Calculated properties

compound; space group; system; method; minimum Ni–Se interatomic distance in charge state +2 [angstrom]; minimum Ni–Se interatomic distance in charge state +1 [angstrom]
ordered Mg0.5Zn0.5Se; P-4m2; interstitial Ni (Ni_i), ordered alloy; r2SCAN+rVV10; 2.36; 2.28